Formula & Symmetry & Case & Theory & Remark & Result \\
\hline
K$_2$Mo$_3$As$_3$ & P$\bar{6}$m2, No. 187 & $\mathrm{W_{Mo}}$ defect (site 2 of 2), site fraction 1/12 & r2SCAN & - & lattice constant a 10.18 Å; lattice constant c 4.436 Å; mean distance from the doped site to its 10 nearest neighbours 2.695 Å; change in volume per atom 0.024 % \\
BaNb$_7$O$_9$ & P4/mmm, No. 123 & - & BEEF-vdW & - & density of states within about 0.4 eV of the Fermi level 0.290 states/eV per atom \\
YCoAl$_5$ & P4/mmm, No. 123 & $\mathrm{Cd_{Al}}$ defect (12-fold site), site fraction 1/20 & PBEsol+DMFT & - & largest lasting moment of a d shell in the paramagnet 0.060 μB; largest instantaneous moment of a d shell 1.328 μB \\
BaAgVTe$_3$ & P2$_1$/m, No. 11 & - & PET-OMat-S (machine-learned potential) & - & bulk modulus 35 GPa \\
Nb$_3$CrFe$_8$ & Cm, No. 8 & $\mathrm{Au_{Fe}}$ defect (site 1 of 4), site fraction 1/24 & HSE06 & doubtful: the cell isn't fully relaxed & density of states within about 0.4 eV of the Fermi level 0.529 states/eV per atom; spin polarisation near the Fermi level -11.84 %; net spin moment of the cell 12.79 μB; largest spin moment on one atom 3.839 μB \\
LaBiO$_4$ & C2/c, No. 15 & (001) surface, 4.1 Å thin film & HSE06 & - & calculated band gap 2.57 eV \\
BaCoGa$_6$ & P4/mmm, No. 123 & $\mathrm{Zn_{Ga}}$ defect (next to 5 Ga), 16.7% Zn doping & r2SCAN & - & lattice constant a 4.295 Å; mean distance from the doped site to its 5 nearest neighbours 2.625 Å; change in volume per atom -0.616 % \\
ordered Ba$_{0.5}$Sr$_{0.5}$F & - & (11$\bar{2}$0) surface slab, ~9 Å thick, indexed on the ordered crystal's axes, outermost Ba replaced by Mg & r2SCAN & - & calculated band gap 0.00 eV \\